Calculated properties

amorphous In-Zn oxide (In:Zn = 1:3), Zn atom (bonded to 4 O; 3.19 Å from the defect) at an O vacancy (charge +2; the missing O was bonded to 2 In and 2 Zn; nearest metals Zn at 2.3 Å, Zn at 2.4 Å, In at 2.5 Å, In at 2.6 Å and Zn at 2.9 Å); HSE06 on r²SCAN geometries (remark: such values missed their lab check; a learned potential made the glass; the sign means little, as η is near 1); nuclear quadrupole coupling constant C_Q of ⁶⁷Zn: -16.7 MHz
zinc-blende GaSb, interstitial H atom paired with a Ga-on-Sb antisite, charge -1, atom: Ga with 1 H at 1.71 Å and 3 Ga at 2.42 Å, part of the defect; r2SCAN meta-GGA; ground-state partial charge on gallium from Bader analysis: 0.20 e; Bader charge difference Δq of Ga (defective minus pristine crystal): -0.11 e
a-In-Ga-O (cation ratio In:Ga = 1:1), Ga atom (with a share of the trapped electrons; neighbours O at 1.90, 1.92 and 1.92 Å; nearest metal Ga at 3.08 Å; 1.56 Å from the defect) at an O vacancy with one H 2.6 Å away (charge -1; as H on metal; the missing O was bonded to 2 In and 1 Ga; the metals nearest to the vacant site are Ga at 1.6 Å, In at 1.9 Å, In at 2.0 Å, Ga at 3.6 Å and In at 3.7 Å); r2SCAN meta-GGA (remark: such values missed their lab check; a learned potential made the glass; metals trap two of the electrons, and in HSE06 such forms are almost never as stable as charge +1); gallium-71 quadrupolar coupling C_Q: -13.2 MHz; η_Q: 0.73
amorphous multicomponent oxide with In, Ga and Zn cations in a mole ratio of 2:3:1, Ga atom (bonded to 5 O; 3.65 Å from the defect) at an O vacancy holding two H (charge +2; as one H on metal and a hydroxyl; the missing O was bonded to 1 In, 2 Ga and 1 Zn; nearest metals Ga at 1.8 Å, Ga at 2.3 Å, In at 2.4 Å, Zn at 2.8 Å and Ga at 3.4 Å); r2SCAN meta-GGA (remark: not checked against measurements; a learned potential made the glass; without the cell's charged background, about 0.2 eV higher per unit of positive charge; with the core hole its sign may differ); ΔE_B(Ga 1s, initial state) with respect to the pristine-film Ga average: -0.02 eV; initial-state Ga 1s core-level binding energy shift relative to the same atom in the defect-free structure: 0.30 eV
Ge(100)-(2×1) with 0.5 ML OH and 0.5 ML H (one of each on every dimer, OH all on one side of the row), band of the bend of OH bonded to Ge (mixed with the antisymmetric N-C stretch of CH3 bonded to N; rock of CH3 bonded to N; one mode per cell) at the reacting site after the step O-H* + Hf(NMe2)4 → O-Hf(NMe2)3* + HNMe2, simulation cell of 1.3 nm²; r²SCAN+rVV10 (remark: not checked against measurements; the product may have lower forms); out-of-plane IR intensity per cell: 5.0 km/mol
amorphous In-Ga oxide (In:Ga = 1:2), In atom (bonded to 5 O; to 6 O without the defect; 2.30 Å from the defect) at an O vacancy (charge +2; the missing O was bonded to 2 In and 1 Ga; nearest metals In at 2.2 Å, In at 2.3 Å, Ga at 2.8 Å, Ga at 3.3 Å and Ga at 3.5 Å); HSE06 on r²SCAN geometries (remark: such values missed their lab check, which had only other elements; a learned potential made the glass; includes a lasting rearrangement of the glass); QCC C_Q for In-115: 264 MHz
a-Al2O3/a-In3GaZn2O8 stack, O atom (bonded to 1 Zn at 1.95 Å and 3 In at 2.17 to 2.24 Å; 2.7 Å from the defect's centre; 5.6 Å into the amorphous In3GaZn2O8 from the interface) at an O vacancy with added N (charge -1; 6.8 Å into the amorphous In3GaZn2O8 from the interface) in a stack; HSE06 hybrid DFT (remark: one small model of the interface; includes a wider rearrangement of the stack); q_O (IAO, ground state): -0.95 e
Ca on Ga's site with added H near the interface of Al2O3 on GaN(0001), 3.3 Å into the GaN from interface 1, the Ga face, (0001), of GaN against Al2O3; HSE06 hybrid DFT (remark: one site in one model; involves a charge at which the stack's own anions bond to each other; its depth differs with its charge; this method missed its lab check); (+2/0) charge transition level above the VBM of GaN: 0.32 eV
hydroxyl-covered hexagonal La2O3(0001) bearing 10.0 OH groups per square nanometer, O atom (in C2H3O2; bonded to C, and to La of the surface; accepting an H bond from O) of the adsorbed product of the step OH* + AcOH → OAc* + H2O, θ = 0.83 nm⁻²; r²SCAN on r²SCAN+rVV10 geometries (remark: one of several forms of this termination; the surface is metastable, as it has a lower form; the product may have lower forms; a little less sure, as it converged slowly); Bader charge on O in the core-hole state, including the charge of the hole: -0.72 e; increase in the adsorbate's Bader electron population with the core hole (an overestimate of the charge transfer): 0.16
NbCl5(tetrahydrofuran) → NbCl5 + tetrahydrofuran, isolated molecules, thf: tetrahydrofuran; r²SCAN-D4//ωB97X-D3(BJ) (remark: not checked against measurements); bond dissociation energy D_0: 0.94 eV
hydroxylated monoclinic HfO2(001), with 7.6 bridging OH per nm², band of the antisymmetric Hf-O stretch of O bonded to two Hf and Mo (mixed with the skeletal bend at Mo bonded to Cl and five O; skeletal bend at Hf bonded to seven O; one mode per cell) at the reacting site before the step O-H* + O-MoO2Cl* → (O)2MoO2* + HCl (earlier: MoO2Cl2 binds at O-H and loses Cl as HCl), 1.1 nm² cell; r²SCAN+rVV10; mean bond length ⟨r⟩ of the stretching bonds: 2.047 Å; interatomic force constant along the bond axis, from the Cartesian Hessian: 7.8 eV/Å²
molybdenite (MoS2) (P6_3/mmc), N substitutional on S paired with a C substitutional on S, 2H phase, experimental lattice constants, charge state -1, C_3v symmetry; RPBE; carbon–nitrogen bond distance in the defect center: 1.597 Å
clean Nb(110), ordered monolayer of the carboxylic acid C9H18O2 (R-COOH → RCOO* + ½ H2, R = octyl), 5.21 × 10¹⁴ molecules/cm², 2 per cell; rev-vdW-DF2 (remark: not checked against measurements; a carboxylate has bent over, and binds through its carbon too); ΔE_rxn per molecule (vs uncoated surface + gas, negative if favourable): -3.58 eV; reaction energy per unit area relative to the uncoated surface and gas-phase molecules (negative = favorable): -18.7 eV/nm²
bulk solid phase of CdF2 (Fm-3m), etch reaction CdF2(s) + H2(g) → CdHF(g) + HF(g); ωB97M-V//r²SCAN+rVV10 (remark: only r2SCAN+rVV10 has a lab check's verdict); energy of the overall reaction per atom removed: 3.10 eV
heavily beryllium-doped AlSb (F-43m, 1.1×10²¹ dopant atoms/cm³ on 6.25% of the aluminum sites), ordered doping with neutral centers, lattice parameters constrained to undoped r2SCAN+rVV10 values, excluding spin-orbit coupling; r2SCAN meta-GGA (remark: the same calculation in HSE06 missed its lab check); hole conductivity effective mass: 0.440 mₑ; bare plasma frequency ω_p: 1.83 eV
Sb substituting for Si close to the interface of SiO2 with the polar 4H-SiC surfaces, C-coordinated site (CN = 4) in 4H-SiC, d = 1.3 Å from interface 2, (000-1) C face in contact with SiO2; HSE06 hybrid DFT (remark: one site in one model; one charge is only metastable; this method missed its lab check; includes rebonding); vertical transition level for charge 0 to +1 above the VBM of 4H-SiC: 0.78 eV; Franck-Condon relaxation energy in charge state +1 after the vertical transition from 0: 2.94 eV; mass-weighted displacement ΔQ between charge states +1 and 0: 4.7 amu^½ Å
reaction Ru(CH2CHCH2)2(cod)* → Ru(CH2CHCH2)(CH2CHCH)(cod)* + H* on Ru(0001) precovered with 7.5 O per nm², 1.59 nm² cell, cod: 1,5-cyclooctadiene; optB88-vdW//rev-vdW-DF2 (remark: the same calculation in rev-vdW-DF2 missed its lab check on clean surfaces' barriers; any barrier to entering the layer is left out); transition-state level on the energy profile, with the gas-phase reactant as zero: -0.97 eV
cubic Y2O3 (Ia-3), Ge on Y's site next to N on O's site, charge +3, spin 1/2, on the Y site with 6 O at a mean 2.28 Å, about C1 symmetry, nucleus: Y with 6 O at 2.18 to 2.42 Å, 3.3 Å from the atom with the most spin; DD-PBE0 on HSE06 geometries (remark: the isotropic part lacks core polarization); isotropic part of the ⁸⁹Y hyperfine tensor: -6.20 MHz; anisotropic ⁸⁹Y hyperfine parameter b (A∥ = a + 2b): -1.12 MHz
bare β-Ga2O3 (010) surface, surface O atom (bonded to 2 Ga, and to Hf of the adsorbate; 0.1 Å below the adsorbate-free surface's top heavy atom) beside the adsorbed product of the step Hf(NMe2)4 → Hf(NMe2)3* + NMe2*, θ = 0.73 nm⁻²; HSE06 ΔSCF on r²SCAN+rVV10 geometries (remark: its lab check passed, but had no case like this; the surface is metastable, as it has a lower form; the product may have lower forms); O 1s BE (vs. E_vac of the adsorbate-free surface, one-point calibration to experiment): 536.82 eV; ΔBE(O 1s) vs. the substrate peak: 0.53 eV
the gas-phase silylation TaH3Cp2 + SiH4 → TaH3(SiH3)Cp + CpH; ωB97X-D3(BJ); length of the new tantalum–silicon bond in the first reaction product: 2.53 Å; Ta-Si Mayer BO (bond formed, product 1): 0.98; q_Hirshfeld(Ta) in product 1: 0.38 e; r(H–C) for the bond formed in the second product: 1.11 Å; Mayer bond order of the new H-C bond in the second product: 0.92
amorphous multicomponent oxide with In, Ga and Zn cations in a mole ratio of 5:1:6, O atom (bonded to 1 In and 3 Zn; 2.86 Å from the defect) at an O vacancy (charge 0; the missing O was bonded to 2 In and 2 Zn; nearest metals In at 1.7 Å, Zn at 1.7 Å, In at 2.4 Å, Zn at 2.7 Å and Zn at 3.1 Å); r2SCAN meta-GGA (remark: not checked against measurements; a learned potential made the glass; with the core hole its sign may differ); ΔE_B(O 1s, initial state) with respect to the pristine-film O average: 0.05 eV; initial-state O 1s core-level binding energy shift relative to the same atom in the defect-free structure: 0.12 eV
SiC (polytype 4H, P63mc) with 3.8×10²⁰ cm⁻³ of N impurities at 0.781% occupancy of the Si sublattice, ordered neutral k-site dopants, 4 C neighbors, undoped-host lattice (r2SCAN), site sym. m, w/o SOC; TASK on r²SCAN geometries (remark: not checked against measurements; another form is close in energy, and other methods may prefer it; other states lie between the host-like edges); calculated energy gap change due to doping, between the band edges of host character: 0.006 eV
transition state of nitrogen in-diffusion at the Ni–Si-terminated NiSi(010) surface, b < a < c convention, 1.7 N/nm², between the global surface minimum and the most stable site in the first 2.15 Å; rev-vdW-DF2 (remark: a whole plane shifted sideways, so it may depend on the slab's size); largest atomic displacement in the host lattice: 1.39 Å; strain energy in the host matrix: 2.02 eV
aqueous cleavage of the Si-O bond of Si(SiH3)3-OH (a cluster model of silicon) by F⁻, 3 additional explicit water molecules, 1 M etchant, associative mechanism; DLPNO-CCSD(T)/CBS//B3LYP-D4 plus ωB97M-V/SMD solvation (remark: this method missed its lab check; in ωB97M-V/SMD it lies below a neighboring minimum, so is no barrier from that side); Gibbs free energy ΔG at 25 °C of the second transition state, involving cleavage of the Si–O bond and 2 hydrogen transfers, referenced to infinitely separated reactants: 92.9 kJ/mol
reaction acac* → CH3C(CH)O* + CH3CO* on Ir(100), acac: acetylacetonate; rev-vdW-DF2 (remark: this method missed its lab check); activation barrier relative to the adsorbed reactant: 0.41 eV
reaction of PtCl2(CO)2 with CH3CH2OH to form Pt(CH3CH2O)Cl(CO)2 and HCl in the gas phase; transition-state theory with Eckart tunneling on r²SCAN-D4//ωB97X-D3(BJ) (remark: the same calculation in ωB97M-V missed its lab check on rates); log10 of the high-pressure-limit rate constant (cm³ molecule⁻¹ s⁻¹) at 100 °C: -28.3; log10 of the high-pressure-limit rate constant (cm³ molecule⁻¹ s⁻¹) at 200 °C: -25.5; log10 of the high-pressure-limit rate constant (cm³ molecule⁻¹ s⁻¹) at 300 °C: -23.7; log10 of the high-pressure-limit rate constant (cm³ molecule⁻¹ s⁻¹) at 400 °C: -22.4
ordered Hf0.5Zr0.5O2 (Pc), Sr substitutional on Hf paired with a C substitutional on O, polar orthorhombic phase, Hf and Zr in alternate (001) planes, charge -1, spin 1/2, on the O site with 2 Hf and 1 Zr at a mean 2.11 Å, about C1 symmetry, nucleus: Hf with 7 O at 1.99 to 2.60 Å and 1 C at 2.17 Å, 2.17 Å from the atom with the most spin; DD-PBE0 on HSE06 geometries; N↑ − N↓ in the atom's Voronoi cell: 0.018 electrons
ZrSiO4 (amorphous), one N2 molecule, at the minimum-energy site of one simulation cell, centre 2.44 Å from the closest atom of the guest-free glass, closest contact N···O = 2.52 Å; r²SCAN+rVV10 (remark: not checked against measurements; a learned potential made the glass; bonds of the glass change); solution energy (relative to the free gas, negative if bound): 0.22 eV; zero-point energy correction to the solution energy: 0.06 eV
amorphous In-Ga-Zn oxide (In:Ga:Zn = 2:1:3), O atom (bonded to 2 In and 2 Zn; 3.47 Å from the defect) at interstitial H (charge +1; as a hydroxyl; nearest metals Zn at 2.4 Å, Zn at 2.5 Å, Zn at 2.6 Å, Ga at 2.9 Å and Zn at 3.2 Å); r2SCAN meta-GGA (remark: not checked against measurements; a learned potential made the glass; includes a lasting rearrangement of the glass; without the cell's charged background, about 0.2 eV higher per unit of positive charge; with the core hole its sign may differ); ΔE_B(O 1s, initial state) with respect to the pristine-film O average: 0.06 eV; initial-state O 1s core-level binding energy shift relative to the same atom in the defect-free structure: -0.04 eV
HfO2/SiO2/Si0.75Ge0.25(001) (channel strained to Si), Si atom (bonded to 1 H at 1.47 Å, 2 Si at 2.31 to 2.33 Å and 1 Ge at 2.39 Å; bonded to the added H; 1.5 Å into the Si0.75Ge0.25 from the Si0.75Ge0.25/SiO2 interface at the channel's upper face) at a Si vacancy with added 4 H (charge 0; 3.0 Å into the Si0.75Ge0.25 from the Si0.75Ge0.25/SiO2 interface at the channel's upper face) in a stack; PBEsol ΔSCF on HSE06 geometries (remark: atoms' shifts narrowly missed their lab check; one small model of the interface; the alloy is an ordered stand-in; the frozen core made Si's shifts 12% too large in test molecules); Si 2p core-level shift (CLS) from the mean binding energy inside the Si0.75Ge0.25 in the absence of the defect: -0.13 eV; Si 2p initial-state shift with respect to the average binding energy in the interior of the Si0.75Ge0.25 without the defect: -0.44 eV; Si 2p final-state shift vs. the average peak position in the interior of the pristine Si0.75Ge0.25: 0.31 eV
P6₃mc phase of InN with 2.78% of its indium atoms replaced by silicon (8.9×10²⁰ cm⁻³), periodic charge-neutral doping, pristine r2SCAN lattice constants, SOC not included; HSE06 on r²SCAN geometries (remark: this method missed its lab check); Fermi level relative to the valence band maximum: 2.145 eV; blue shift of the absorption edge: 1.655 eV; electron Drude effective mass: 0.384 mₑ; bare plasma frequency ω_p: 1.79 eV
V_O near the a-Y2O3/a-SiO2 interface, 0.2 Å deep in the a-SiO2 layer measured from interface 1, bonded to 2 Si and 1 Y; r2SCAN meta-GGA (remark: one site in one model; a metastable level in HSE06; not converged with the cell's size; the same calculation in HSE06 missed its lab check); E(+2/+1) − E_V, with E_V of amorphous Y2O3: 1.24 eV